Calculated properties

We ran r2SCAN ΔSCF on r2SCAN+rVV10 geometries on a surface Al atom (bonded to 3 O, and to O of the adsorbate; 0.3 Å above the adsorbate-free surface's top heavy atom) beside intact adsorbed Si(OEt)4 on bare α-Al2O3 (0001) substrate (at a coverage of 0.73/nm²) (remark: its lab check passed, but had no case like this) and found that its aluminum 2p3/2 core-electron binding energy shift (ΔCEBE) from the same level in the substrate is -0.12 eV, its ΔBE_initial(Al 2p3/2) vs. substrate peak is -0.47 eV and its Al 2p3/2 core-level shift from the substrate line (final-state part only) is 0.35 eV.
When a surface Al atom (bonded to 6 Ru and 4 Al, and to O of the adsorbate; 0.2 Å below the adsorbate-free surface's top heavy atom) beside intact adsorbed WOCl4 on clean RuAl(110) slab (at a coverage of 1.00/nm²) is calculated with RPBE ΔSCF on r2SCAN+rVV10 geometries (remark: its lab check passed, but had no case like this; at best metastable, as a reacted form is lower), the aluminum 2p3/2 core-electron binding energy shift (ΔCEBE) from the same level in the substrate is 0.42 eV.